## Br2 Cd1 Cl2 K2 [I4/mmm, #139]
SCAN results
calculated Eg (direct): 3.526 eV

## Hf2Ti2NbN5 [R-3m]
rev-vdW-DF2 results
remark: doubtful: it includes the strain energy of another functional's geometry
heat of formation: -1.9 eV per atom

## Ag2 Ge1 O4 Sr1 [I222, #23]
mBEEF results
mean atomic volume: 15 Å^3/atom

## C1 Si5 [R32, #155]
r2SCAN results
ΘD (elastic): 737.0 K